We ran PBEsol on r2SCAN geometries on Pd at an W site in a-W$_4$N (average over sites) (remark: not checked against measurements; a learned potential made the glass; sites were chosen for an easy hop of the host's atom) and found that its E$_m$ (hop into adjacent W vacancy) is 0.50 eV.

When Au at an W site in a-W$_{36}$Si$_{14}$N$_{50}$ (average over sites) is calculated with r²SCAN (remark: not checked against measurements; a learned potential made the glass; only 2 sites gave a value; sites were chosen for an easy hop of the host's atom), the E$_m$ (hop into adjacent W vacancy) is 1.00 eV.

When Ga at an W site in a-W$_{39}$Si$_{23}$N$_{38}$ (average over sites) is calculated with RPBE on r2SCAN geometries (remark: not checked against measurements; a learned potential made the glass; some hops don't start from their lowest state; some hops end in hardly any well; sites were chosen for an easy hop of the host's atom), the E$_m$ (hop into adjacent W vacancy) is 0.36 eV and the Q − Q$_{self}$ for the vacancy hop, with W as the self-diffusing atom (barrier difference less binding) is -1.35 eV.

When B on W's site in amorphous Ru46W28N26 (mean over sites) is calculated with PBEsol on r2SCAN geometries (remark: not checked against measurements; a learned potential made the glass; only 1 site gave a value; sites were chosen for an easy hop of the host's atom), the E$_m$ (hop into adjacent W vacancy) is 1.99 eV.